First-principles data

Si-doped InAs (F-43m, 6.25% of In sites substituted, 1.1×10²¹ cm⁻³) (ordered neutral dopants, r2SCAN+rVV10 lattice parameters of the pristine host, spin-orbit coupling neglected) was studied in HSE06 on r2SCAN geometries (remark: this method missed its lab check), where its theoretical change in the band gap (undoped host with as many electrons in jellium) equals -0.055 eV.

Within r2SCAN+rVV10, the band of the antisymmetric N-C stretch of CH3 bonded to N (mixed with the rock of CH3 bonded to N; one mode per cell) at the reacting site after the step O-H* + SiMe3(NMe2) → O-SiMe2(NMe2)* + CH4 on amorphous SiO<sub>2</sub> with a surface OH density of 4.1 nm⁻² (in-plane cell area of 1.5 nm²) (remark: one small patch, and a learned potential made the glass; noisy force constants; the product may have lower forms) is found to have a Cartesian force constant between the bond's two atoms (along the bond) of 18.3 eV/Å² and a share of the named motion in the band of 33 %.

the aqueous half-reaction [MoOCl2(H2O)3] + H⁺ + e⁻ ⇌ [MoCl2(OH)(H2O)3] was studied in ωB97M-V/SMD//B3LYP-D4 with 12 explicit outer waters (remark: the method's mean absolute error on like measurements is 0.19 V), where its standard reduction potential vs SHE equals 0.22 V.

Within optB88-vdW//rev-vdW-DF2, breakdown of Ti(NH<sub>2</sub>)Br<sub>2</sub> already adsorbed on N/Ti-terminated TiN(100) into TiBr<sub>2</sub>* and NH<sub>2</sub>* (remark: this method puts whole depositions too far uphill) is found to have a reaction energy (each species adsorbed separately) of 1.15 eV.

Within harmonic transition-state theory on optB88-vdW//rev-vdW-DF2, the dissociation of adsorbed SiCl(CH<sub>3</sub>)<sub>3</sub> into adsorbed Si(CH<sub>3</sub>)<sub>3</sub> and Cl on Mo(110) (remark: the same calculation in rev-vdW-DF2 missed its lab check on barriers) is found to have a log10 of the forward rate constant in s⁻¹ (200 °C) of 7.7, a log10 of the forward rate constant in s⁻¹ (300 °C) of 8.5, a log10 of the forward rate constant in s⁻¹ (400 °C) of 9.1, a log10 of the backward rate constant in s⁻¹ (300 °C, per site at unit coverages) of -2.9 and a log10 of the reaction probability per collision from the gas (300 °C) of -1.1.

Within scalar-relativistic MP2, a pair of neutral Y and Rh atoms in vacuum (zero of energy at infinitely separated atoms, lowest electronic state obtained) (remark: not checked against measurements; far from CCSD(T), as second order isn't enough) is found to have an interaction energy (1.8 Å apart) of -5.018 eV and an interaction energy (2 Å apart) of -6.670 eV.

Within r²SCAN, the magnesium-silicon pair (MgIn–SiIn) in bixbyite In<sub>2</sub>O<sub>3</sub> (charge 0, on the In site with 6 O at 2.13 to 2.23 Å, atom: O with 1 Si at 1.66 Å and 2 In at 2.36 Å, 1.7 Å from the defect) is found to have a Bader charge of O (ground state) of -1.52 e and a change in the Bader charge of O (from the perfect crystal) of -0.23 e.

The reaction NH2(g) + H* → NH3(g) (abstraction by a radical) at a surface Si atom on (0001)-oriented 4H-SiC with its surface capped by H atoms (in-plane supercell area of 0.98 nm²) was studied in r2SCAN+rVV10 (remark: so low a frequency is only rough), where its lower bound on the transition state's imaginary frequency equals 186 cm-1.

the gas-phase reaction Sn(OMe)4 + HF → SnF(OMe)3 + MeOH was studied in ωB97M-V//PBE0-D3(BJ) (remark: not checked against measurements), where its reaction enthalpy at 298 K equals -33.8 kJ/mol, its Gibbs energy of reaction at 298 K and 1 bar equals -41 kJ/mol, its Gibbs energy of reaction at 500 K and 1 bar equals -48 kJ/mol and its Gibbs energy of reaction at 700 K and 1 bar equals -54 kJ/mol.

An O atom (neighbours Ga at 1.82 Å (which has 4 O), Ga at 1.90 Å (5 O), In at 2.40 Å (6 O), In at 2.45 Å (4 O); 2.19 Å from the defect) at an O vacancy (charge +1; the missing O was bonded to 2 In, 1 Ga and 1 Zn; nearest metals In at 1.7 Å, In at 1.9 Å, Ga at 2.2 Å, Zn at 3.0 Å and Ga at 3.4 Å) in a-In–Ga–Zn–O with cation ratio In:Ga:Zn = 3:1:2 was studied in HSE06 on r2SCAN geometries (remark: not checked against measurements; a learned potential made the glass; it may ionize in a larger cell; this form is never the stable one in HSE06), where its isotropic ¹⁷O hyperfine coupling equals -79.0 MHz, its principal ¹⁷O hyperfine value (smallest in size) equals -64.0 MHz, its principal ¹⁷O hyperfine value (middle in size) equals -65.0 MHz and its principal ¹⁷O hyperfine value (largest in size) equals -109 MHz.

Si–N bond cleavage by aqueous OH⁻ in the silicon nitride cluster model SiF<sub>3</sub>-N(SiH<sub>3</sub>)<sub>2</sub> (3 added explicit waters, c(etchant) = 1 mol/L, along the associative path) was studied in LC-ωPBE-D3(BJ)/SMD//B3LYP-D4 (remark: this method missed its lab check), where its Gibbs energy of the reactant complex relative to the separated reactants (25 °C) equals 35.9 kJ/mol, its Gibbs energy of the first intermediate relative to the separated reactants (adduct, 25 °C) equals -76.2 kJ/mol, its Gibbs energy of the second transition state relative to the separated reactants (Si-O forms, 25 °C) equals -31.7 kJ/mol, its Gibbs energy of the second intermediate relative to the separated reactants (adduct, 25 °C) equals -36.7 kJ/mol, its Gibbs energy of the third transition state relative to the separated reactants (Si-N breaks and 2 H transfers, 25 °C) equals 3.0 kJ/mol and its Gibbs energy of the product complex relative to the separated reactants (25 °C) equals -93.2 kJ/mol.

Ga on In's site in wurtzite InN (space group P63mc) (neutral, 1e20 defects/cm³, averaged over directions) was studied in r2SCAN + T-matrix and Boltzmann transport (remark: this method missed its lab check), where its lattice thermal conductivity at 300 K (with only the defect's mass change) equals 87.8 W/(m K) and its lattice thermal conductivity at 300 K (with only the defect's force-constant change) equals 96.1 W/(m K).

Within r2SCAN+rVV10, vacancy-compensated Ca-doped wurtzite Al<sub>0.67</sub>Sc<sub>0.33</sub>N (Ca on 6.25% of cation sites, vacancies on 2.08% of N sites) (cell and ions relaxed to zero stress, single Al<sub>29</sub>Sc<sub>16</sub>Ca<sub>3</sub>N<sub>47</sub> SQS cell) is found to have a volume per cation site of 23.66 Å³, a c/a ratio of 1.498 and a mean internal parameter u of 0.4070.

Within RPBE on rescaled r2SCAN geometries, an isolated [001] nanowire with a diameter of 0.77 nm, made of MoSi<sub>2</sub> (space group I4/mmm, No. 139) (27 atoms/cell, cell formula Mo<sub>9</sub>Si<sub>18</sub>) (remark: this method missed its lab check on elements' work functions) is found to have a work function of 4.32 eV.

SiH<sub>4</sub>* → SiH<sub>3</sub>* + H* on Rh(111) already carrying 4.0 × 10¹⁴ Cl adatoms/cm² (in-plane cell area 1.01 nm²) was studied in harmonic transition-state theory on RPBE//rev-vdW-DF2 (remark: any barrier to entering the layer is left out; no saddle was found on the path; further bonds break past the saddle), where its log10 of the reaction probability per collision from the gas (300 °C, if the layer doesn't block it) equals -3.6.

the gas-phase reaction Ru(PF3)4 → Ru(PF3)3 + PF3 was studied in a collision-limit estimate on ωB97M(2)//PBE0-D3(BJ) (remark: not checked against measurements; a ground state's spin is unsure), where its log10 of an upper bound on the high-pressure rate constant in s⁻¹ (200 °C) equals -1.6, its log10 of an upper bound on the high-pressure rate constant in s⁻¹ (300 °C) equals 2.0 and its log10 of an upper bound on the high-pressure rate constant in s⁻¹ (400 °C) equals 4.6.

The reaction Si-OH + HCl → Si-Cl + H2O of one molecule with one Si-OH bond in amorphous SiO<sub>2</sub> with one OH group per six Si atoms (Si<sub>36</sub>O<sub>75</sub>H<sub>6</sub> model) (3 typical bonds, averaged) was studied in r2SCAN+rVV10 (remark: barely checked against measurements; the glass is a bond-switching model; probably about 0.2 eV too low, to judge by coupled cluster on molecules), where its transition-state energy (relative to the free gas and the empty glass) equals 0.94 eV and its activation barrier (from the molecule's lowest state beside the bond) equals 1.29 eV.

Selenium on the silicon site (SeSi) in zinc-blende Si<sub>0.5</sub>Ge<sub>0.5</sub> (ordered alloy, total magnetic moment 1 μB for q = +1 and 0 μB for q = 0) was studied in DD-r2SCAN (remark: from an extrapolated curve; such barriers missed their lab check, and real ones can be far lower), where its classical capture barrier from the configuration-coordinate curves (electron capture at charge +1) equals 1.66 eV.

The reaction C6H6N* + H2O → aniline + OH* at a full inhibitor layer of aniline (bound by aniline → C6H6N* + ½ H2; 2.0 per nm²) on W(110) (clean surface) (A = 1.48 nm² per cell) was studied in optB88-vdW//r2SCAN+rVV10 (remark: r2SCAN+rVV10 missed its lab check on layers' densities and losses), where its reaction energy (from the separated reactants to the adsorbed products) equals -1.08 eV, its reaction energy (from the separated reactants to the separated products) equals 1.14 eV and its desorption energy of the gaseous product equals 2.23 eV.

Within PBEsol (partly with r2SCAN force constants) + T-matrix and Boltzmann transport, Na on C's site in C (space group Fd-3m) (neutral, 3 unpaired electrons, 1e20 defects/cm³) (remark: the same calculation in r2SCAN missed its lab check; leaves out scattering by the defect's spin or reorientation; from a small supercell, whose images affect the defect strongly; rough, as a distortion around the defect is nearly unstable) is found to have a reduction of the lattice thermal conductivity at 300 K of 77 % and an added thermal resistivity at 300 K of 1.5 m K/kW.

Within LAK on r2SCAN geometries, a Zn atom (neighbours O at 1.86, 1.93 and 1.94 Å; nearest metal Ga at 2.84 Å; 2.45 Å from the defect) at an O vacancy (charge +1; the missing O was bonded to 4 Zn; nearest metals Zn at 1.8 Å, Zn at 2.4 Å, Zn at 2.5 Å, Zn at 2.5 Å and Ga at 3.2 Å) in amorphous Ga-Zn-O with Ga:Zn = 1:2 (remark: a learned potential made the glass; this form is never the stable one in HSE06) is found to have a net s spin on the atom (in its PAW sphere) of 0.004 electrons, a net p spin on the atom (in its PAW sphere) of 0.006 electrons and a net d spin on the atom (in its PAW sphere) of 0.006 electrons.

A Zn atom (bonded to 4 O; 3.39 Å from the defect) at an O vacancy (charge 0; the missing O was bonded to 2 Ga and 1 Zn; nearest metals Ga at 1.3 Å, Zn at 1.9 Å, Ga at 2.5 Å, Ga at 3.1 Å and Zn at 3.4 Å) in amorphous InGaZnO4 was studied in HSE06 on r2SCAN geometries (remark: such values missed their lab check; a learned potential made the glass), where its quadrupole coupling C_Q of ⁶⁷Zn equals -18.2 MHz.

A Zn atom (bonded to 5 O; 3.71 Å from the defect) at an O vacancy holding two H (charge 0; as two H on metals; the missing O was bonded to 1 In, 1 Ga and 1 Zn; nearest metals Zn at 1.9 Å, Ga at 1.9 Å, In at 2.3 Å, Zn at 3.4 Å and Zn at 3.5 Å) in amorphous In-Ga-Zn oxide (In:Ga:Zn = 5:1:6) was studied in r²SCAN (remark: not checked against measurements; a learned potential made the glass; with the core hole its sign may differ), where its initial-state Zn 1s binding-energy shift (relative to its element's mean in the defect-free film) equals 0.04 eV and its initial-state Zn 1s binding-energy shift (relative to the same atom without the defect) equals 0.10 eV.

Within r2SCAN+rVV10, S substituting for Si at the coincidence interface of B20 CoSi(001) with two sheets of graphene (one solute atom per 0.77 nm², matched at 4:15 surface cells, rotated by 15°, graphene strained by 0.8% and -3%) (remark: the same calculation in r2SCAN missed its lab check; an idealized interface, with no sites tried inside the graphene; may not be fully relaxed; the host has moments that may be an artifact; the interface was relaxed in a higher electronic state) is found to have a Rice-Wang change in the work of separation per solute atom (negative if embrittling) (solute on the CoSi fracture surface) of -0.06 eV and a change in the work of separation per area (solute on the CoSi fracture surface) of -0.01 J/m².